DFT results

orthorhombic Sc7Te (space group Cmcm), phosphorus at the tellurium position, on 1 of 4 sublattice sites | SevenNet-l3i5 (machine-learned potential) | substitution energy -0.79 eV